Calculated properties

crystal; symmetry; system; functional; remark; result
(100)-oriented orthorhombic MgLa2 surface; Cmcm; 3.8 Å thick layer; v2-sregTM; doubtful; DOS within ~0.2 eV of E_F 1.670 states/eV per atom
orthorhombic Sc4PSeS2; Imma; -; DFT (r2SCAN); -; average volume per atom 19 Å3/atom